Computed values

one-shot HSE06 on r2SCAN+rVV10 orbitals and geometries predicts that a free-standing TiO2(101) thin film (rutile, P42/mnm, 6 cation layers) (2×1 cell, 1 × (O → 2 Cl) on each face, 50 Å² cell) (remark: not checked against measurements; these methods wrongly put other TiO2 phases below rutile) has an energy relative to the bulk rutile (P42/mnm) phase and free HCl and H2O at 0 K of 177.6 meV per cation.